DFT results

Rh2HoLi in Fm-3m / DFT (r2SCAN) / bulk modulus K: 111 GPa
Ca2LaCu6 in Imma / DFT (r2SCAN) / cell volume per atom: 18.8 A^3/atom
scheelite-type dysprosium niobate, (101) surface / DFT (r2SCAN) / surface energy per unit area: 1.26 J/m²
Mg3Se2S in Cmc21 / DFT (r2SCAN) / cell volume per atom: 24.9 A^3/atom
InCa3SbO7 in I4mm / hybrid DFT (HSE06) / formation enthalpy: -2.17 eV per atom
Sr3BO3As in P63/mmc, temperature: 900, bands: hse06, carriers: holes, doping: 19 / phonons at Γ and the response to a field (r2SCAN+rVV10) / static dielectric constant used in AMSET: 11.1 / effective polar-optical-phonon (POP) energy: 35 meV
Mo3B in Cmcm, (041) surface / DFT (r2SCAN) / surface energy per unit area: 2.93 J/m²
BiY2 in I4/mmm / r2SCAN+rVV10 / magnetic moment: 0.39 μB per atom
Rh2TeO6 in P42/mnm, (210) surface / r2SCAN+U / surface energy per unit area: 1.35 J/m²
La2ZnRhO6 in P21/c / DFT (r2SCAN) (remark: the magnetic order is undecided) / maximum atomic magnetic moment μ_max: 0.52 Bohr magnetons / μ_0M_s: 0.09 T / energy advantage of parallel spin alignment over the best alternative arrangement: 1 meV per magnetic atom
Re2Fe2Ca3O12 in P1 / DFT (r2SCAN) / ρ: 5.95 g/cm3 / E_compound − E_competing phases: 26 meV/atom / atomization energy per atom: 5.69 eV per atom / electronic DOS g(EF): 0.19 per eV per atom
CaGeSe2 in R-3m, temperature: 900, bands: hse06, carriers: holes, doping: 19 / phonons at Γ and the response to a field (r2SCAN+rVV10) / effective polar-optical-phonon (POP) energy: 23 meV